Computed values

Calculations on Zr2NiAl2 (C2/c, no. 15) with DFT-r2SCAN yield a mean Bader charge on zirconium atoms of 1.21 e, a mean Bader charge on nickel atoms of -2.41 e and a mean Bader charge on aluminum atoms of 0.00 e. With DFT-r2SCAN, we obtain for 121Sb Mössbauer spectroscopy of LaNiPtSb2 (P4/nmm, no. 129) a mean IS (vs. InSb) of 1.06 mm/s. Calculations on RbMnSbSe3 (Cmc21) with r2SCAN+rVV10 yield an energy above the convex hull of 41 meV per atom, a cohesion energy of 3.36 eV per atom, a D_calc of 4.76 g/cm3 and a spin-orbit-corrected formation energy per atom of -0.819 eV per atom. With r2SCAN+rVV10, we obtain for Ca2As (Fm-3m, no. 225) a Re ε_r at 633 nm wavelength of 3.6 and an imaginary part of the dielectric constant at a wavelength of 633 nm of 3.9. With r2SCAN shifted to the HSE06 gap, we obtain for SnSi2O6 (C2/c, no. 15) a direct absorption edge (α = 1 μm⁻¹) of 5.52 eV, a computed absorption onset energy minus bandgap of 0.27 eV, a direct absorption edge (α = 10 μm⁻¹) of 6.68 eV, an optical absorption coefficient for vertical transitions at a wavelength of 589 nm of 0.00 per μm and a η_max of an ideal 0.5 μm thick solar cell (direct transitions only) of 0.0 %. Calculations on LiMnNpO6 (P4_2nm, no. 102) with DFT-r2SCAN yield a formation enthalpy of -2.3 eV per atom. With r2SCAN+rVV10, we obtain for CsH2SI (Pmma, no. 51) a density of states effective mass of holes of 2.6 mₑ, an effective density of states at the valence band edge at 300 K of 1e+20 cm^-3 and a ΔE(VB1–VB2) of 0.00 eV. With DFT-r2SCAN, we obtain for Mg7In5 (C2/m) an elastic stiffness constant C44 of 8.1 GPa, an elastic stiffness constant C55 of 11.8 GPa, an elastic stiffness constant C66 of 16.7 GPa, an elastic stiffness constant C15 of 0.7 GPa, an elastic stiffness constant C25 of 0.0 GPa and an elastic stiffness constant C35 of 2.8 GPa. With DFT-r2SCAN, we obtain for BaPd2Ag (R-3m, no. 166) an average interband contribution to Im(ε) in the 800–2500 nm range of 4.9. With r2SCAN+rVV10, we obtain for Rb2AgPbBr5 (Cmc2_1, no. 36) a V_zz(Ag) of 9.21 ×10²¹ V/m², a silver electric field gradient (EFG) asymmetry parameter of 0.40, a V_zz(Pb) of 5.26 ×10²¹ V/m² and a lead electric field gradient (EFG) asymmetry parameter of 0.60. Calculations on Sn4Bi2P (R-3m, no. 166) with r2SCAN+rVV10 yield a Sn 5s orbital occupancy per atom of 1.6, a centre of gravity of the occupied Sn 5s states with respect to the Fermi energy of -6.63 eV, a Sn 5p orbital occupancy per atom of 2.2, a centre of gravity of the occupied Sn 5p states with respect to the Fermi energy of -3.36 eV, a Bi 6s orbital occupancy per atom of 1.7 and a centre of gravity of the occupied Bi 6s states with respect to the Fermi energy of -10.83 eV. Calculations on MgV2Se4 (C2/m, no. 12) with DFT-r2SCAN yield a bulk modulus K of 64 GPa.